Calculated properties

Task: estimate the RPBE//rev-vdW-DF2 result for the surface reaction CH2C(C)C_ads → CHC(C)C_ads + H_ads on single-crystal Ru(10-15) (remark: not checked against measurements).
Answer: reaction energy with each species adsorbed separately 0.70 eV

Q: What does optB88-vdW//rev-vdW-DF2 give for the CH2CH* fragmentation step giving CH2* + CH* on an Mo(110) slab (remark: not checked against measurements)?
A: The reaction energy with each species adsorbed separately is -0.38 eV.